Simulation summary

r²SCAN+rVV10 gives Cl6CsMgPd [C2, No. 5] a volume of 30.0 Å³/atom.